First-principles data

| crystal | symmetry | method | energy above hull [meV/atom] | cohesive energy [eV/atom] | density [g/cm³] |
|---|---|---|---|---|---|
| NbSrLi3N3 | R-3, no. 148 | r2SCAN | 58 | 4.36 | 3.78 |